At the r2SCAN+rVV10 shifted to the HSE06 gap level, C$_{16}$H$_{16}$ClNO$_{3}$S (P2$_{1}$, no. 4) shows a refractive index at 589 nm (at 43° from a) of 1.70, a refractive index at 589 nm (along b) of 1.71 and a refractive index at 589 nm (at 29° from c) of 1.89.

At the r2SCAN+rVV10 shifted to the HSE06 gap level, Mg2CdZnSe4 (I-42m) shows a refractive index at 589 nm (across c) of 2.41 and a refractive index at 589 nm (along c) of 2.39.

According to r2SCAN+U shifted to the HSE06 gap, Y2VO5 (C2/c) has a refractive index at 589 nm (along b) of 1.94, a refractive index at 589 nm (along c) of 1.95 and a refractive index at 589 nm (perpendicular to the bc plane) of 2.01.

At the r2SCAN shifted to the HSE06 gap level, CsKC4N6 (C2/c) shows a refractive index at 589 nm (along b) of 1.56, a refractive index at 589 nm (at 10° from c) of 1.61 and a refractive index at 589 nm (nearly perpendicular to the bc plane) of 1.84.

At the r2SCAN+rVV10 shifted to the HSE06 gap level, Ba$_{2}$OTe (P4/nmm, no. 129) shows a refractive index at 589 nm (across c) of 2.37 and a refractive index at 589 nm (along c) of 2.28.

According to r2SCAN+rVV10 shifted to the HSE06 gap, K$_{2}$ZrSe$_{2}$S (C2/c, no. 15) has a refractive index at 589 nm (nearly perpendicular to the bc plane) of 2.26, a refractive index at 589 nm (along b) of 2.27 and a refractive index at 589 nm (at 3° from c) of 2.75.

According to r2SCAN+rVV10 shifted to the HSE06 gap, Ba$_{3}$NCl$_{3}$ (C2/m, no. 12) has a refractive index at 589 nm (at 36° from c) of 1.86, a refractive index at 589 nm (at 47° from a) of 1.96 and a refractive index at 589 nm (along b) of 2.04.

According to r2SCAN shifted to the HSE06 gap, 6H-Ba$_{3}$SmRu$_{2}$O$_{9}$ has a refractive index at 589 nm (across c) of 2.24 and a refractive index at 589 nm (along c) of 2.78.

At the r2SCAN shifted to the HSE06 gap level, NaYMgWO$_{6}$ (P2$_{1}$, no. 4) shows a refractive index at 589 nm (nearly perpendicular to the ab plane) of 2.03, a refractive index at 589 nm (at 6° from a) of 2.07 and a refractive index at 589 nm (along b) of 2.08.

At the r2SCAN+U+rVV10 shifted to the HSE06 gap level, AgMnCl$_{5}$ (Cc, no. 9) shows a refractive index at 589 nm (at 23° from a) of 2.29, a refractive index at 589 nm (along b) of 2.69 and a refractive index at 589 nm (at 43° from c) of 3.07.

According to r2SCAN shifted to the HSE06 gap, CaLa$_{2}$HfO$_{6}$ (R3, no. 146) has a refractive index at 589 nm (across c) of 2.04 and a refractive index at 589 nm (along c) of 1.98.

According to r2SCAN+rVV10 shifted to the HSE06 gap, BiInS$_{2}$ (P2$_{1}$/m, no. 11) has a refractive index at 589 nm (at 14° from c) of 3.70, a refractive index at 589 nm (at 29° from a) of 3.80 and a refractive index at 589 nm (along b) of 3.79.

According to r2SCAN+rVV10 shifted to the HSE06 gap, Ge4SeS3 (P-1) has a refractive index at 589 nm (at 50° from a) of 3.90, a refractive index at 589 nm (at 43° from b) of 3.98 and a refractive index at 589 nm (at 29° from c) of 4.06.

At the r2SCAN shifted to the HSE06 gap with spin–orbit coupling level, TlPt$_{2}$S$_{3}$ (R$\bar{3}$m, no. 166) shows a refractive index at 589 nm (across c) of 4.51 and a refractive index at 589 nm (along c) of 3.99.

According to r2SCAN shifted to the HSE06 gap, Ca$_{2}$La$_{3}$Si$_{3}$O$_{13}$ (P6$_{3}$/m, no. 176) has a refractive index at 589 nm (across c) of 1.87 and a refractive index at 589 nm (along c) of 2.21.

According to r2SCAN+U shifted to the HSE06 gap, Ba$_{2}$CuZnMn$_{2}$F$_{14}$ (C2/c, no. 15) has a refractive index at 589 nm (at 30° from c) of 1.58, a refractive index at 589 nm (along b) of 1.61 and a refractive index at 589 nm (at 33° from a) of 1.61.